*SiH3N(C(CH3)(NCH3))(CH3) → *Me-amd + *SiH3 over Co(0001), Me-amd: N,N'-dimethylacetamidinate / optB88-vdW//rev-vdW-DF2 (remark: the same calculation in rev-vdW-DF2 missed its lab check; it probably has a faster way to split; only an estimate, as no saddle converged; a reactant or product has no intact minimum) / ETS relative to the gas-phase reactant -0.42 eV
sheet of NbOI2-type TaOFCl, F side up and Cl side down, relaxed from a polar start / r²SCAN+rVV10 (remark: not checked against measurements; it has no polar well) / Ta-O distance for Ta with 6 neighbors 1.91 Å / minimum Ta–F distance for 6-fold coordinated Ta 2.10 Å / longest Ta–F contact around Ta in 6-fold coordination 2.14 Å / minimum Ta–Cl distance for 6-fold coordinated Ta 2.40 Å / longest Ta–Cl contact around Ta in 6-fold coordination 2.47 Å
an O vacancy with added NH near the interface of HfO2 on Si(001), 0.3 Å into the amorphous HfO2 from interface 1, the upper (001) face of Si against HfO2 / DFT-HSE06 (remark: one site in one model; shallow levels aren't counted; the passivant doesn't stay bonded at the defect; includes a wider rearrangement of the stack; its depth differs with its charge) / q(EF = E_VBM), Si 2 e / equilibrium defect charge for the Fermi level at EC of Si 0.00 e
3C-SiC, (B_Si + B_Si) complex, 3C polytype, charge -1, spin 1/2, about Cs symmetry, nucleus: C with 4 Si at 1.88 to 1.90 Å, 2.96 Å from the atom with the most spin, mean of 2 alike / r²SCAN on HSE06 geometries (remark: in a test radical the isotropic part was over 25% off the all-electron value) / ¹³C Fermi contact term a 16.9 MHz / dipolar ¹³C hyperfine coupling constant T (A∥ = a_iso + 2T) 4.15 MHz
Ga2Se3 (monolayer, structure type α-In2Se3), in a form with both metals fourfold, on the polar form's lattice / DFT-r2SCAN (remark: not checked against measurements) / ΔE relative to the polar phase 16.10 meV per 5-atom cell
amorphous In-Ga-Zn oxide (In:Ga:Zn = 1:2:1), O atom (bonded to 2 In and 1 Zn; 3.03 Å from the defect) at an O vacancy (charge +2; the missing O was bonded to 2 In, 1 Ga and 1 Zn; nearest metals In at 2.3 Å, In at 2.5 Å, Ga at 2.5 Å, Zn at 2.5 Å and In at 3.3 Å) / LAK on r²SCAN geometries (remark: such values missed their lab check; a learned potential made the glass) / ¹⁷O quadrupole coupling constant (C_Q) 4.75 MHz
amorphous In-Ga-Zn oxide (In:Ga:Zn = 1:3:6), Zn atom (bonded to 4 O; 3.11 Å from the defect) at an O vacancy holding one H (charge -1; as H on metal; the missing O was bonded to 3 In and 1 Zn; nearest metals In at 2.1 Å, Zn at 2.3 Å, In at 2.4 Å, In at 2.4 Å and In at 3.1 Å) / LAK on r²SCAN geometries (remark: such values missed their lab check; a learned potential made the glass; it may ionize in a larger cell; metals trap two of the electrons, and in HSE06 such forms are almost never as stable as charge +1) / zinc-67 quadrupolar coupling C_Q 23.5 MHz
O vacancy with added N near the amorphous SiO2/amorphous InGaZnO4 interface (model 2), 2.3 Å deep in a-InGaZnO4, measured from interface 1 / DFT-r2SCAN (remark: one site in one model; a metastable level in HSE06; the glass itself may hold the carrier; includes a wider rearrangement of the stack; an unsure charge correction; the same calculation in HSE06 missed its lab check) / +3/+2 trap level above the valence band edge of amorphous InGaZnO4 0.04 eV
atomic Cl adsorbed on Ni-terminated δ-Ni2Si(100) (axes b < a < c) precovered with 3.8 SiCl per nm², 1.05 nm² cell / rev-vdW-DF2 / d_min(Cl–Ni), adsorbate Cl to surface Ni 2.28 Å
atomic I adsorbed on Al-terminated θ-CuAl2(001) precovered with 6.8 I per nm², simulation cell of 1.46 nm² in the surface plane / RPBE//rev-vdW-DF2 (remark: the same calculation in rev-vdW-DF2 missed its lab check on clean surfaces; the surface itself rearranges) / adsorption energy ΔE_ads (exothermic negative) -0.62 eV / change in adsorption energy relative to the clean surface (positive = weaker binding) 1.76 eV
SiH2Cl2* dissociation into SiH2Cl* and Cl* on Si-terminated TaSi2(10-12) with 7.9 preadsorbed Br atoms per nm², simulation cell of 1.53 nm² in the surface plane / harmonic transition-state theory on rev-vdW-DF2 (remark: this method missed its lab check on clean surfaces' barriers; the surface itself rearranges; an adsorbed state may be short-lived; it may split as it lands; the layer has a lower arrangement that the search missed; the layer rearranges into a higher form than its reference, and a lower one may exist; may include a further rebuilding of the surface; only an estimate, as no saddle converged) / 200 °C forward rate constant, log10(k/s⁻¹) -13.2 / 300 °C forward rate constant, log10(k/s⁻¹) -9.1 / 400 °C forward rate constant, log10(k/s⁻¹) -6.2
non-crystalline In–Ga–Zn oxide with [In]:[Ga]:[Zn] = 10:1:1, In atom (bonded to 5 O; 3.78 Å from the defect) at an O vacancy holding one H (charge +1; as H on metal; the missing O was bonded to 1 In, 1 Ga and 1 Zn; nearest metals Ga at 1.8 Å, Zn at 2.0 Å, In at 2.2 Å, In at 3.3 Å and In at 3.7 Å) / DFT-r2SCAN (remark: not checked against measurements; a learned potential made the glass; the structure isn't a minimum in HSE06; without the cell's charged background, about 0.2 eV higher per unit of positive charge; with the core hole its sign may differ) / initial-state In 1s core-level binding energy shift relative to the In average in the defect-free film 0.42 eV / ΔEB(In 1s, initial state) with respect to the same site in the defect-free cell 0.03 eV
Ru substituting for Si at the (101) twin boundary in C54 TiSi2, one solute atom per 0.80 nm², with a the shortest axis and c the longest / DFT-r2SCAN (remark: not checked against measurements; the host has moments that may be an artifact) / Rice-Wang ΔW_sep per solute, no solute migration to a better surface site after cleavage (< 0 embrittling) -0.56 eV / ΔW_sep per unit area, no solute redistribution after cleavage -0.11 J/m2 / as-cleaved fracture-surface segregation energy relative to substitutional solute in bulk TiSi2 (negative = attractive) -1.65 eV
Zr at the Σ13 (510)[001] STGB in bcc Mo, Mo-site substitution at the site of greatest compression, GB area per solute 0.76 nm² / DFT-r2SCAN (remark: this method missed its lab check) / solute segregation energy, referenced to a substitutional site in bulk Mo (negative values favour segregation) 0.48 eV
SiHI2* → SiHI* + I* on Si/Ti-terminated Ti5Si3(0001) / RPBE//rev-vdW-DF2 (remark: the program warned about an electronic state; further bonds break past the saddle) / barrier height from the adsorbed reactant to the transition state 0.76 eV
α-cristobalite SiO2(101) slab terminated by 2.4 Me3SiO and 2.4 OH groups per nm² of surface, S atom (in Cl2OS; bonded to O and 2 Cl, and to C of the surface) of reacted SOCl2 (turned into CH3Cl2OS (with CH3 from the slab, on Si)), θ = 0.61 nm⁻² / HSE06 ΔSCF on r²SCAN+rVV10 geometries (remark: its lab check passed, but had no case like this; one of several forms of this termination; other products may be lower; less sure, as electrons probably drifted into a level that the hole pulls down) / S 2p3/2 binding energy (referenced to the vacuum level of the adsorbate-free surface, calibrated to one measured line) 171.94 eV